Computed values

r2SCAN gives a neutral missing Tb atom (VTb) in AgTbAs2 (Pnma) (μ_Tb at the Tb-rich limit) an energy of formation of 5.64 eV.